DFT results

1. B2 cobalt monoaluminide [Pm-3m], ruthenium incorporated on the cobalt sublattice (RuCo), x_Ru = 6.25%: DFT-PBE density of states within about 0.4 eV of the Fermi energy 0.398 states/eV per atom
2. AgTaS3 [Cmcm]: DFT-PBEsol density of states within about 0.4 eV of the Fermi energy 0.066 states/eV per atom
3. Hf2TaNbN4 [P3m1], neutral Nb vacancy, 32-atom cell: DFT-PBE density of states within about 0.4 eV of the Fermi energy 0.309 states/eV per atom
4. ordered TiS0.5Se1.5 [P3m1]: PBE+D3(BJ) density of states within about 0.4 eV of the Fermi energy 0.303 states/eV per atom
5. Co3Ni5Ge5Si3 [Pm]: PW91 density of states within about 0.4 eV of the Fermi energy 0.376 states/eV per atom
6. Na4MgAu [I422]: DFT-PBE density of states within about 0.4 eV of the Fermi energy 0.374 states/eV per atom
7. L12 MnNi3 [Pm-3m], neutral carbon interstitial defect (C_i), 32 atoms per supercell: DFT-PBE density of states within about 0.4 eV of the Fermi energy 0.875 states/eV per atom, spin polarisation in the vicinity of the Fermi level 7.17 %, total spin moment per cell 37.48 Bohr magnetons, highest spin moment of any atom 3.238 Bohr magnetons
8. NbWSe2Te2 [P-6m2]: rev-vdW-DF2 (remark: doubtful) density of states within about 0.4 eV of the Fermi energy 0.513 states/eV per atom